DFT results

Crystal, Space group, Case, Theory, Remark, Result
α-aluminum(III) oxide, -, "interstitial silver atom (Ag(i)), charge +2, spin 1/2, about Ci symmetry, nucleus: O with 4 Al at 1.92 to 2.10 Å and 1 Ag at 2.07 Å, 2.07 Å from the atom with the most spin, mean of 4 alike", r²SCAN on HSE06 geometries, in a test radical the isotropic part was over 25% off the all-electron value, isotropic ¹⁷O HFCC -44.5 MHz; ¹⁷O anisotropic hfi parameter (A∥ − a)/2 -24.5 MHz
amorphous In-Zn oxide (In:Zn = 1:3), -, "O atom (neighbours Zn at 1.92 Å (which has 4 O), Zn at 1.96 Å (3 O), In at 2.12 Å (5 O), Zn at 2.27 Å (3 O); 2.71 Å from the defect) at interstitial H (charge -1; as H on metal; nearest metals Zn at 1.6 Å, Zn at 1.7 Å, In at 3.0 Å, Zn at 3.0 Å and In at 3.1 Å)", LAK on r²SCAN geometries, such values missed their lab check; a learned potential made the glass; the structure isn't a minimum in HSE06; usually not the lowest form at this charge, C_Q(¹⁷O) 3.32 MHz; ηQ 0.50
initially clean Au(111) after adsorption of 1.1 F atoms per nm², -, "removal of one surface atom as AuF(g), 0.87 nm² cell", RPBE//r²SCAN+rVV10, not checked against measurements; an upper bound, "ΔE_removal at the most favorable site found, with any ligands drawn from the surface 2.34 eV"
4H-carborundum, P63mc, "titanium atom occupying a silicon lattice site paired with an interstitial hydrogen atom (Ti(Si)–H(i)), 4H polytype, charge 0, spin 1/2, on the quasi-cubic site of Si, about Cs symmetry, nucleus: C with 4 Si at 1.89 to 1.91 Å, 5.15 Å from the atom with the most spin", PBEsol on HSE06 geometries, this charge is never the stable one, carbon-13 contact hyperfine coupling 12.6 MHz; dipolar ¹³C hyperfine coupling constant T (A∥ = a_iso + 2T) 1.25 MHz; N↑ − N↓ in the atom's Voronoi cell 0.013 electrons